- MoAg2Co (space group Cmcm): GGA-PBEsol calculated E_g 0.00 eV
- Cu2ZnSiS4 (space group Pc), -1.5% uniaxial strain along [100], other dimensions held: HSE nearest-neighbor distance averaged over all atoms 2.195 Å, distance from copper to the closest atom in its first coordination shell 2.290 Å, maximum distance from Cu to its first-shell neighbors 2.361 Å
- MgB2GeN4 (space group I-42m): SG4 Θ_D (elastic) 939.9 K
- CHN (space group I4mm), pressure: 4 GPa: HISS calculated smallest direct gap 8.440 eV
- Cu2ZnGeS4 (space group Ama2): GGA-PBEsol directionally averaged hole effective mass (harmonic mean) 0.267 m₀, E − E(I-42m ordering) 3.537 meV per atom
- PdGa2F8 (space group C2/m), pressure: 4 GPa: HSE calculated E_g 2.78 eV
- LuIrFeB2 (space group I-4m2): MACE-MPA-0 (machine-learned potential) mean atomic volume 12.4 Å³/atom
- Cd3Zn5S4Se4 (space group P3m1): Stillinger-Weber (force field) bulk modulus B 71 GPa